Calculated properties

Crystal; Symmetry; Case; Theory; Remark; Result; lab value
ordered MgTiIrIn0.5Al0.5; P-4m2, tetragonal; +1% (001) biaxial strain; DFT-PBEsol; -; "onset of strong absorption (10 per μm) 1.365 eV; reflectance at 589 nm 61.72 %; refractive index at 589 nm 4.682; extinction coefficient at 589 nm 4.079; refractive index at 193 nm 1.785; extinction coefficient at 193 nm 2.455"; -
ordered Al0.5Ga0.5Te; Cm, monoclinic; -1.5% (001) biaxial strain; DFT (LDA); doubtful; mean electron effective mass 0.26 electron masses; -
Ba2Ir3Pt; C2/m, monoclinic; -; v2-sregTM; -; density of states within about 0.4 eV of the Fermi level 0.873 states/eV per atom; -
BaCu2P2; I4/mmm, tetragonal; -; DFT (r2SCAN); -; "lattice constant a 4.001 Å; lattice constant c 12.02 Å; density 5.633 g/cm³; mean distance to the nearest neighbour 2.543 Å"; -
γ-MoC; P-6m2, hexagonal; -1% uniaxial deformation along [1-100]; DFT-PBEsol; -; volume 10.1 Å³ per atom; -
Pt3Hg5; Cmmm; -; DFT (r2SCAN); -; density of states within about 0.2 eV of the Fermi level 0.271 states/eV per atom; -
RuNiCu; Imm2; +2.4% uniaxial strain along [010]; optB88-vdW; -; "density of states within about 0.2 eV of the Fermi level 1.622 states/eV per atom; mean Fermi velocity 1.978 10⁵ m/s; energy relative to the unstrained cell 2.567 meV/atom; uniaxial stress, positive in tension 2.426 GPa"; -
AgNbN2; R-3m, rhombohedral; -; DFT (r2SCAN); -; formation energy -0.49 eV per atom; -
ordered CsRu2As1.5P0.5; Amm2, orthorhombic; -; DFT (r2SCAN); -; density of states within about 0.2 eV of the Fermi level 0.529 states/eV per atom; -
Ti2V2CN3; Cmmm, orthorhombic; -; DFT (r2SCAN); -; formation energy -1.42 eV per atom; -
CO2; Pbcn; at 4.5 GPa; r²SCAN+D3(BJ); -; theoretical band gap 7.52 eV; -
NbSn4S8Se2; P3m1, trigonal; -; r²SCAN+rVV10; -; "lattice constant a 3.638 Å; lattice constant c 29.99 Å; density 4.745 g/cm³; mean distance to the nearest neighbour 2.571 Å"; -
ordered Mg0.25Zn0.75WS4; C2, monoclinic; -; DFT (r2SCAN); -; formation energy -0.57 eV per atom; -
NaLi2IrH6; P-3m1, trigonal; -; SG4; -; bulk modulus 25 GPa; -
Sn3STe2; C2/m, monoclinic; same cell size and shape as Ge3STe2; PET-OMat-S (machine-learned potential); -; bulk modulus 72 GPa; -
HfS2; P-3m1, trigonal; same cell size and shape as HfSe2; optB88-vdW; -; bulk modulus 14 GPa; unstrained HfS2 (P-3m1): bulk modulus 31.9 GPa